## step Al(N(CH3)2)F2* → AlF2* + N(CH3)2* on the Al/Ru-terminated RuAl(110) surface
r2SCAN+rVV10//rev-vdW-DF2 results
remark: this method puts whole depositions too far uphill; the slab's lower magnetic state isn't used
Δ_rE for separately adsorbed species: 0.53 eV